Ni at the Σ9 (221)[1-10] symmetric tilt grain boundary in fcc Cu, substitutional at Cu site, 5.21 solute atoms/nm²
functional: r2SCAN
remark: the solute's site lies off the boundary plane
nearest-neighbor Ni-Cu distance (shortest): 2.45 Å
minimum Ni-Ni distance: 2.53 Å
Bader charge of the Ni solute: -0.07 e
expansion normal to the boundary relative to the clean boundary: -0.04 Å